{"formula": "Ni3Mn on amorphous HfSiO4", "xc": "r2SCAN meta-GGA", "remark": "a learned potential made the glass", "work function of the parted electrode [eV]": 4.342, "unrelaxed work of separation [J/m²]": 1.154}
{"formula": "crystalline TiAlN2 on amorphous HfO2", "xc": "r2SCAN meta-GGA", "remark": "a learned potential made the glass", "work function of the parted electrode [eV]": 2.488, "unrelaxed work of separation [J/m²]": 2.197}